r²SCAN+rVV10+SOC gives Rb₂NaInBr₄ (P2/m, #10) a volume per atom of 35.3 Å³ per atom.